DFT results

| compound | case | functional | remark | moment on the Mn solute atom [μB] |
|---|---|---|---|---|
| Mn on the Si site at the (111) twin boundary in MnP-type NiSi | solute coverage 2.63 atoms/nm² | DFT-LDA | the solute's site lies off the boundary plane; the solute changed the boundary's structure | 3.30 |
| Mn substituting for Si at the Σ9 (221)[1-10] symmetric tilt grain boundary of fluorite CoSi2 | solute coverage 0.79 atoms/nm² | r²SCAN | the functionals differ on the solute's moment | 2.63 |